{"compound": "missing gallium atom with added H near the interface of amorphous HfO2 on amorphous InGa3Zn2O8", "system": "3.0 angstroms inside the InGa3Zn2O8 (amorphous) from interface 1", "method": "HSE06 hybrid DFT", "remark": "one site in one model; a metastable level; the glass itself may hold the carrier; the passivant doesn't stay bonded at the defect; includes a wider rearrangement of the stack; its depth differs with its charge; this method missed its lab check", "thermodynamic charge-state transition energy (+1/0) measured from the valence band top of amorphous InGa3Zn2O8 [eV]": 2.21}
{"compound": "Si on Ga's site with added H near the interface of amorphous Al2O3 on amorphous InGa3Zn2O8", "system": "2.0 Å into the amorphous InGa3Zn2O8 from interface 1", "method": "TASK", "remark": "one site in one model; the glass itself may hold the carrier; the passivant doesn't stay bonded at the defect; includes a wider rearrangement of the stack; its depth differs with its charge; the same calculation in HSE06 missed its lab check", "thermodynamic charge-state transition energy (+2/0) measured from the valence band top of amorphous InGa3Zn2O8 [eV]": 2.14}